Calculated properties

crystal, system, functional, remark, segregation energy from a substitutional site in bulk RuAl (negative if bound) [eV]
Sn substituting for Ru at the Σ3 (112)[1-10] symmetric tilt grain boundary in CsCl-type RuAl, "substituting on the most compressed Ru site, one solute atom per 0.87 nm²", r2SCAN, not checked against measurements; the host has moments that may be an artifact, 0.53